Calculated properties

Task: estimate the r²SCAN result for HfZr2In (P4/mmm).
Answer: g(EF) 0.91 per eV per atom

Task: estimate the r²SCAN result for BaMg2PtAg (I4mm).
Answer: g(EF) 0.44 per eV per atom

Q: What does r²SCAN give for YbTaH7 (P21/m)?
A: The g(EF) is 0.18 per eV per atom.

Task: estimate the r²SCAN result for Zr6TaRh5 (Immm, no. 71).
Answer: g(EF) 0.76 per eV per atom

Task: estimate the r²SCAN result for VCuGaAl (Pmmm, no. 47).
Answer: g(EF) 0.29 per eV per atom

Task: estimate the r²SCAN result for Ti2Ta3Ge3 (P6_3/mcm, no. 193).
Answer: g(EF) 0.87 per eV per atom

Task: estimate the r²SCAN result for Mg2PtGa6 (C2/m).
Answer: g(EF) 0.31 per eV per atom

Q: What does r²SCAN give for Y4RhZn3 (P4/mmm, no. 123)?
A: The g(EF) is 0.70 per eV per atom.